Relaxed structures from a DFT study of the aqueous cleavage of the Si-N bond of Si(OSiH3)3-NHSiH3 (a cluster model of silicon oxynitride) by water (helped by NH3); 3 further explicit waters

They can include metastable forms and fragments. Learned potentials proposed many of the starting structures.

The reactants' complex (24 H, 2 N, 7 O and 5 Si atoms, singlet), relaxed in B3LYP-D4 in a continuum of water:
38
pbc="F F F"
Si 2.864 0.151 -2.482
O 1.509 0.081 -1.529
Si 1.081 0.468 0.007
O -0.357 1.225 -0.106
Si -1.26 2.226 -1.059
O 2.193 1.477 0.629
Si 2.55 2.972 1.222
N 1.01 -0.885 1.015
Si 1.735 -1.07 2.575
O -3.254 -0.977 -2.067
N -2.196 0.146 2.249
O -0.741 -3.022 -0.085
O -0.63 -1.689 -2.494
O -3.073 -1.864 0.585
H 3.26 1.564 -2.682
H 2.516 -0.473 -3.776
H 3.973 -0.591 -1.835
H -2.637 2.229 -0.52
H -0.695 3.596 -1.016
H -1.259 1.734 -2.456
H 3.374 3.7 0.229
H 3.311 2.804 2.481
H 1.298 3.72 1.481
H 0.46 -1.688 0.681
H 1.442 0.099 3.444
H 1.17 -2.295 3.191
H 3.214 -1.21 2.51
H -3.471 -0.08 -2.361
H -2.303 -1.113 -2.3
H -1.739 -0.205 3.093
H -1.486 0.648 1.711
H -2.888 0.833 2.553
H -1.63 -2.683 0.218
H -0.773 -3.986 0.004
H -0.609 -2.256 -1.686
H 0.06 -1.021 -2.332
H -3.228 -1.446 -0.291
H -2.79 -1.117 1.198

The products' complex (24 H, 2 N, 7 O and 5 Si atoms, singlet), relaxed in B3LYP-D4 in a continuum of water:
38
pbc="F F F"
Si -2.969 -0.7 0.854
O -1.575 0.015 0.318
Si -0.966 0.455 -1.17
O -1.198 -0.835 -2.152
Si -0.717 -2.316 -2.665
O -2.012 1.592 -1.739
Si -2.587 3.098 -1.422
N 1.125 -1.131 2.481
Si 0.618 -2.421 1.434
O 0.526 0.952 -1.084
N 2.802 -0.374 -1.3
O 3.364 0.277 1.429
O -0.453 1.669 2.393
O 1.669 2.403 0.751
H -2.85 -0.853 2.321
H -3.154 -2.023 0.214
H -4.133 0.163 0.533
H -1.109 -3.354 -1.682
H -1.382 -2.592 -3.961
H 0.755 -2.351 -2.849
H -1.513 4.109 -1.589
H -3.684 3.382 -2.376
H -3.105 3.17 -0.033
H 1.327 -1.403 3.445
H -0.801 -2.84 1.595
H 0.813 -2.016 0.026
H 1.484 -3.588 1.734
H 0.547 -0.285 2.5
H 1.844 0.121 -1.302
H 2.691 -1.367 -1.522
H 3.191 -0.265 -0.338
H 3.434 0.054 -1.982
H 2.91 1.131 1.254
H 2.648 -0.278 1.836
H -0.898 1.141 1.704
H 0.318 2.052 1.917
H 1.833 3.301 0.428
H 1.207 1.909 -0.001

An intermediate (24 H, 2 N, 7 O and 5 Si atoms, singlet), relaxed in B3LYP-D4 in a continuum of water:
38
pbc="F F F"
Si 2.95 -0.912 -1.402
O 1.77 -0.302 -0.447
Si 0.006 -0.64 -0.533
O -1.735 -1.003 -0.613
Si -3.062 -0.331 -1.259
O 0.322 -1.73 -1.786
Si -0.548 -2.958 -2.434
N -0.017 -1.13 1.133
Si -1.413 -1.613 2.014
O 2.471 1.59 1.263
N -1.485 2.235 1.236
O 0.532 1.878 3.148
O 1.648 2.98 -1
O -0.32 0.967 -0.962
H 2.782 -0.575 -2.84
H 4.225 -0.285 -0.95
H 3.117 -2.383 -1.274
H -4.166 -1.328 -1.229
H -2.869 0.093 -2.672
H -3.52 0.864 -0.495
H 0.356 -3.683 -3.362
H -1.719 -2.483 -3.214
H -1.019 -3.913 -1.399
H -2.361 1.773 1.5
H -2.057 -2.867 1.543
H -0.954 -1.873 3.412
H -2.473 -0.573 2.113
H 2.327 2.913 -1.688
H 3.394 1.476 1.533
H -1.108 1.801 0.357
H -0.778 2.114 2.004
H -1.666 3.232 1.083
H 0.865 -1.111 1.639
H 0.422 1.04 3.623
H 1.288 1.725 2.527
H 2.084 2.645 -0.184
H 0.457 1.559 -1.06
H 2.254 0.806 0.678

An intermediate (24 H, 2 N, 7 O and 5 Si atoms, singlet), relaxed in B3LYP-D4 in a continuum of water:
38
pbc="F F F"
Si 2.298 2.253 1.928
O 1.998 0.944 1
Si 0.598 0.439 0.094
O -0.239 1.844 0.41
Si -1.733 2.416 0.752
O 0.288 -0.855 1.131
Si 1.306 -1.527 2.251
N 1.551 0.24 -1.329
Si 3.245 0.564 -1.438
O -0.944 -0.158 -0.865
N -1.483 1.283 -2.978
O -2.742 -3.687 0.121
O -0.839 -2.724 -1.565
O -2.303 -1.594 1.809
H 3.654 2.092 2.514
H 1.324 2.385 3.043
H 2.281 3.517 1.146
H -2.511 2.665 -0.487
H -2.489 1.464 1.605
H -1.575 3.697 1.48
H 2.606 -1.903 1.65
H 0.623 -2.756 2.724
H 1.526 -0.638 3.416
H 1.108 -0.107 -2.177
H 4.091 -0.304 -0.58
H 3.628 0.289 -2.852
H 3.611 1.976 -1.155
H -1.176 0.405 -1.72
H -0.916 -1.119 -1.142
H -2.485 1.448 -3.108
H -1.04 2.202 -2.9
H -1.137 0.859 -3.842
H -2.506 -4.497 0.597
H -2.639 -2.957 0.784
H -1.11 -2.875 -2.483
H -1.533 -3.165 -1.01
H -1.428 -1.264 1.502
H -2.91 -0.85 1.675

An intermediate (24 H, 2 N, 7 O and 5 Si atoms, singlet), relaxed in B3LYP-D4 in a continuum of water:
38
pbc="F F F"
Si -0.956 -2.91 -0.438
O -0.181 -1.462 -0.54
Si 0.529 -0.505 0.626
O 2.158 -0.726 0.912
Si 2.962 -1.714 1.957
O 0.039 -1.541 1.924
Si -0.864 -1.372 3.27
N 1.142 0.629 -0.954
Si 2.486 -0.073 -1.904
O -0.265 0.807 1.25
N -2.985 0.533 -0.372
O 0.155 3.324 0.304
O -0.82 3.686 -2.215
O -1.372 1.057 -2.472
H -2.188 -2.825 0.384
H -1.344 -3.276 -1.823
H -0.076 -3.974 0.102
H 4.409 -1.506 1.7
H 2.681 -1.373 3.372
H 2.639 -3.142 1.72
H -0.909 -2.688 3.958
H -2.261 -0.964 2.963
H -0.288 -0.378 4.215
H 1.417 1.56 -0.62
H 2.369 0.428 -3.296
H 3.76 0.392 -1.321
H 2.393 -1.544 -1.909
H -0.148 1.707 0.863
H -2.332 0.629 0.411
H -3.742 1.203 -0.223
H -3.4 -0.399 -0.305
H -2.039 0.82 -1.742
H -0.208 3.521 -0.598
H -0.227 3.994 0.89
H -1.035 2.738 -2.416
H -0.116 3.926 -2.836
H -1.69 0.636 -3.284
H 0.309 0.782 -1.551
